crystal & case & functional & remark & result \\
\hline
H-passivated Ge(111), one H per top Ge & reaction Ge-H* + HfCl4 → Ge-HfCl3* + HCl (ligand exchange on a hydrogen-ended surface), slab model with a 1.25 nm² lateral cell & transition-state theory on HSE06-D3(BJ)//r²SCAN+rVV10 & not checked against measurements & log10[k(300 °C)/s⁻¹], starting from the adsorbed state -2.2; log10[k(400 °C)/s⁻¹], starting from the adsorbed state 0.0 \\
SiO₂(101) surface (α-cristobalite) bearing 4.9 OH/nm² as single silanols & reaction O-H* + HfCp2Me2 → O-Hf(C5H5)2Me* + CH4 (first ligand exchange), slab model with a 1.63 nm² lateral cell & transition-state theory on ωB97M-V//r²SCAN+rVV10 & r2SCAN+rVV10 missed its lab check on barriers & log10[k(100 °C)/s⁻¹], starting from the adsorbed state 6.4; log10[k(200 °C)/s⁻¹], starting from the adsorbed state 7.5; log10[k(300 °C)/s⁻¹], starting from the adsorbed state 8.3; log10[k(400 °C)/s⁻¹], starting from the adsorbed state 8.8 \\
slab of Si(110) whose top-layer atoms are each capped with one H & etch step (*Si)(*SiH)2SiF + HF(g) + NH3(g) → (*Si)(*SiH)SiF2 + *SiH2 + NH3(g) (HF breaking the Si-Si chain bond, with NH3 as the proton's relay), simulation box with 1.25 nm² in-plane area & transition-state theory on RPBE//r²SCAN+rVV10 & r2SCAN+rVV10 missed its lab check on barriers & log base 10 of the per-second reaction rate constant of the adsorbed species at 25 °C -17.1; log base 10 of the per-second reaction rate constant of the adsorbed species at 250 °C -4.7; log base 10 of the per-second reaction rate constant of the adsorbed species at 600 °C 1.9 \\
Si₀.₅Ge₀.₅(100)(2×1) with two H per dimer (one on each atom) & etch step (*Si)2(*SiH)Ge(OH) + H2O(g) + H2O(g) → (*Si)(*SiH)Ge(OH)2 + *SiH + H2O(g) (H2O breaking the Ge-Si back bond, with a second H2O as the proton's relay), cleavage of the 2.41 Å bond of the Ge initially coordinated by O at 1.81 Å and Si at 2.40, 2.41 and 2.46 Å, cell area 1.22 nm² & transition-state theory on HSE06-D3(BJ)//r²SCAN+rVV10 & r2SCAN+rVV10 missed its lab check on barriers; one random arrangement of the alloy & log base 10 of the per-second reaction rate constant of the adsorbed species at 25 °C -22.5; log base 10 of the per-second reaction rate constant of the adsorbed species at 250 °C -8.0; log base 10 of the per-second reaction rate constant of the adsorbed species at 600 °C -0.2 \\
β-Si₃N₄(0001) with 6.0 surface NH₂ and 6.0 surface NH species per square nanometre & reaction N-H* + AlCl3 → N-AlCl2* + HCl (first ligand exchange), slab model with a 1.50 nm² lateral cell & transition-state theory on ωB97M-V//r²SCAN+rVV10 & r2SCAN+rVV10 missed its lab check on barriers; the products lie above the transition state; the saddle may be that of another motion & log10[k(100 °C)/s⁻¹], starting from the adsorbed state -4.3; log10[k(200 °C)/s⁻¹], starting from the adsorbed state -0.6; log10[k(300 °C)/s⁻¹], starting from the adsorbed state 1.8; log10[k(400 °C)/s⁻¹], starting from the adsorbed state 3.5 \\
otherwise clean silicon (001) surface with 2×1 periodicity and a single antimony atom immediately below the reaction site & reaction H* + H* → H2(g) (recombinative desorption) at the two atoms of one dimer (Si-H and Si-H), slab model with a 2.36 nm² lateral cell & transition-state theory on RPBE//r²SCAN+rVV10 & r2SCAN+rVV10 missed its lab check on barriers; a lower path may exist & log10 of k in 1/s for the activated step at a temperature of 400 °C -4.4; log10 of k in 1/s for the activated step at a temperature of 600 °C -0.3; log10 of k in 1/s for the activated step at a temperature of 800 °C 2.3; log10 of k in 1/s for the activated step at a temperature of 1000 °C 4.1 \\
Ru(0001) with a terrace O coverage of 1.0 nm⁻² & etch step *RuO + *O → RuO2(g) (the Ru is an adatom, and takes O from the terrace), periodic surface cell, 1.01 nm² in area & transition-state theory on rev-vdW-DF2//r²SCAN+rVV10 & not checked against measurements; a higher saddle may lie on the way; a structure isn't fully relaxed; its electronic state is in doubt; the products lie above the transition state; the saddle may be that of another motion & log10 of the rate constant of the barrier-crossing step at 25 °C, with k in s⁻¹ 5.6; log10 of the rate constant of the barrier-crossing step at 250 °C, with k in s⁻¹ 9.2; log10 of the rate constant of the barrier-crossing step at 600 °C, with k in s⁻¹ 11.1 \\
fluorinated β-Ga2O3(010), with 11.6 F per nm² & ligand transfer F* + AlCl(CH3)2 → Cl* + AlF(CH3)2, which hands Cl to a top Ga atom (originally bonded to 3 F and 2 O), 1.37 nm² cell & transition-state theory on RPBE//r²SCAN+rVV10 & r2SCAN+rVV10 missed its lab check on barriers; a higher saddle may lie on the way; a lower path may exist; the products lie above the transition state; the surface is metastable, as it has a lower form & log10 of the kinetic constant in s⁻¹ for the adsorbed molecule passing over the barrier at 150 °C 8.3; log10 of the kinetic constant in s⁻¹ for the adsorbed molecule passing over the barrier at 250 °C 9.3; log10 of the kinetic constant in s⁻¹ for the adsorbed molecule passing over the barrier at 350 °C 9.9 \\
amorphous HfO₂ at zero adsorbate coverage & etch step SOCl2(g) → Cl (on 1 Hf) + SOCl (on 1 Hf and 1 O) (SOCl2 breaking its S-Cl bond), periodic surface cell, 1.19 nm² in area & transition-state theory on HSE06-D3(BJ)//r²SCAN+rVV10 & not checked against measurements; one patch of a glass that a learned potential made & log10 of the kinetic constant in s⁻¹ for the adsorbed molecule passing over the barrier at 25 °C 5.5; log10 of the kinetic constant in s⁻¹ for the adsorbed molecule passing over the barrier at 250 °C 8.3; log10 of the kinetic constant in s⁻¹ for the adsorbed molecule passing over the barrier at 600 °C 9.8 \\
bixbyite-structure Y₂O₃(111) surface hydroxylated with 3.1 bridge-bonded OH per nm² & reaction O-H* + MoO2Cl2 → O-MoO2Cl* + HCl (first ligand exchange), slab model with a 1.94 nm² lateral cell & transition-state theory on ωB97M-V//r²SCAN+rVV10 & r2SCAN+rVV10 missed its lab check on barriers; a higher saddle may lie on the way; a lower path may exist & log10[k(100 °C)/s⁻¹], starting from the adsorbed state -13.0; log10[k(200 °C)/s⁻¹], starting from the adsorbed state -7.5; log10[k(300 °C)/s⁻¹], starting from the adsorbed state -3.9; log10[k(400 °C)/s⁻¹], starting from the adsorbed state -1.3 \\